| crystal | space group | case | functional | remark | result | measured |
|---|---|---|---|---|---|---|
| beta-Ga2O3 | C2/m | (001) surface, 5.6 Å film | DFT (LDA) | - | conduction band minimum below the vacuum level 5.52 eV | Ga2O3 (C2/m): electron affinity = 4 eV |
| In2NAs | R3m | (11-20) surface, 3.9 Å film | DFT-PBEsol | - | ionisation energy 5.26 eV | - |
| WSeTe | P6₃mc, no. 186 | 2D sheet, 2 layers | r²SCAN+rVV10 | doubtful | conduction band minimum below the vacuum level 3.22 eV | - |
| ordered Si₀.₃Ge₀.₇ | R3m, no. 160 | neutral Ge antisite on the Si site (site 3 of 3), 40-atom cell, Si-rich | vdW-DF2 | doubtful: it includes the strain energy of another functional's geometry | ΔEf -0.04 eV | - |
| Na₂CdSnTe₄ | I4̄2m, no. 121 | - | PET-OMAD-S (machine-learned potential) | without LO-TO splitting | ω_max(Γ) 189 1/cm | - |
| Ga₃PAs₂(100) surface | Imm2, no. 44 | 4.0 Å film | r²SCAN+D3(BJ)-ATM | - | ionisation energy 5.59 eV | - |
| Co₃NiSi₈ | I4/mmm, no. 139 | neutral O at an interstitial site, 24-atom cell, from the pure elements | DFT-r2SCAN | doubtful: it includes the strain energy of another functional's geometry | ΔEf -0.99 eV | - |
| BiSbTe₂Se | - | 2D sheet | DFT (LDA) | doubtful: it includes the strain energy of another functional's geometry | alloy formation energy referenced to the corresponding Bi₂Te₂Se and Sb₂Te₂Se sheets 1.172 meV per atom | - |